We ran SG4 on a film with its surfaces parallel to the (101) planes of GaNi₂Hf₂ (approximately 12 Å thick, indexed in the ordered unit cell, with Pt on the outermost Ni sites) and found that its density of states within about 0.2 eV of the Fermi level is 0.682 states/eV per atom. We ran optB88-vdW on the (010) surface of InGa3N3As (space group Cm) (5.2 Å film) and found that its ionization energy is 5.50 eV.